When ordered Hf₀.₅Zr₀.₅V₅ (space group C2/m, #12) (+1.6% equibiaxial strain in (001)) is calculated with MACE-MPA-0 (machine-learned potential) (remark: without LO-TO splitting), the highest zone-center phonon frequency is 249 cm-1. We ran r²SCAN+D3(BJ) on RbKNaTiOF₅ (space group Imm2, #44) and found that its mean electronic relative permittivity is 2.285 and its long-wavelength refractive index (mean over directions) is 1.512.